formula & space group & case & functional & remark & result \\
\hline
NH2/H-terminated AlN(10-10) (one NH2 on each surface Al, one H on each surface N) & - & band of the bend of NH bonded to Al and Si (the higher in wavenumber of 2 such; one mode per cell) at the reacting site after the step N-H* + SiMe3(NMe2) → N-SiMe3* + HNMe2, 0.9 nm² surface cell & rev-vdW-DF2 & not checked against measurements; the product may have lower forms & integrated IR absorption intensity per cell, polarised along the surface normal 37 km/mol \\
cubic Ir & Fm-3m & self-supporting film (orientation (111), thickness 1.11 nm), 5 ML thick & RPBE on rescaled r2SCAN geometries & this method missed its lab check on elements' work functions & electron work function 5.38 eV \\